* orthorhombic Sn3InAg2 (Fmm2): PBEsol formation enthalpy -0.04 eV per atom
* tetragonal RhZrHf2 (P4/mmm): r²SCAN formation enthalpy -0.46 eV per atom
* trigonal Al2GaSb3 (P3m1): PET-OMAD-S (machine-learned potential) formation enthalpy -0.12 eV per atom
* cubic HgMg3S4 (P-43m): LDA formation enthalpy -1.21 eV per atom
* In3Ga5P8 (R3m): PBEsol formation enthalpy -0.30 eV per atom
* cubic AlNiRuTa (F-43m): HSE06 formation enthalpy -0.57 eV per atom
* tetragonal IrCoLaGe2 (I-4m2): N12 formation enthalpy -0.82 eV per atom
* tetragonal Li2RbCsSe2 (P4mm): PBEsol formation enthalpy -1.20 eV per atom
* Cs2RbGaF6 (R-3): LDA (remark: doubtful: it includes the strain energy of another functional's geometry) formation enthalpy -3.04 eV per atom
* hexagonal Sn2Mg (P-62m): LDA formation enthalpy -0.05 eV per atom
* tetragonal Hf2N (I4_1/amd): SevenNet-0 (machine-learned potential) formation enthalpy -1.26 eV per atom
* tetragonal InCuPt2 (I4/mmm): RPA@r2SCAN formation enthalpy -0.46 eV per atom
* trigonal In2GaPBi2 (P3m1): LDA (remark: doubtful: it includes the strain energy of another functional's geometry) formation enthalpy 0.03 eV per atom
* rhombohedral CdMgO2 (R3m): RPA@r2SCAN formation enthalpy -2.01 eV per atom
* rhombohedral AgAu2Si (R-3m): PBEsol formation enthalpy 0.03 eV per atom
* rhombohedral Cu3Hg2S3Te2 (R3m): r²SCAN formation enthalpy -0.14 eV per atom